Calculated properties

Within DFT (PBEsol), BaCd₂ in Fd3̄m, no. 227 is found to have a volume per atom of 28.9 Å3/atom. AsVZr in I4/mmm, no. 139 was studied in hybrid DFT (HSE06), where its volume per atom equals 16.4 Å3/atom. Within AM05, IrNiSnTi in I4̄m2, no. 119 is found to have a volume per atom of 14.8 Å3/atom. AuCuPdSn₂ in P3m1, no. 156 was studied in MS1, where its volume per atom equals 18.7 Å3/atom. TaTiRu10 in Imm2 was studied in DFT (PBEsol), where its volume per atom equals 13.8 Å3/atom. Al2Se5 in I4/m (+0.5% biaxial strain in the (001) plane) was studied in DFT (r2SCAN), where its volume per atom equals 25.5 Å3/atom. K4SeS3 in P3m1 was studied in r²SCAN+D3(BJ), where its volume per atom equals 29.9 Å3/atom. Within DFT (r2SCAN), AlLaSSe in Pm, no. 6 is found to have a volume per atom of 23.3 Å3/atom. Within DFT (r2SCAN), RbCrS2 in R3m is found to have a volume per atom of 21.7 Å3/atom. Within DFT (PBEsol), BiO₆Ra₂Sc in Fm3̄m, no. 225 is found to have a volume per atom of 15.0 Å3/atom. Within DFT (r2SCAN), IrPtSi in F4̄3m, no. 216 is found to have a volume per atom of 15.0 Å3/atom. Within r²SCAN+D4+SOC, Ag₂AlGaSe₄ in I4̄2m, no. 121 is found to have a volume per atom of 24.4 Å3/atom.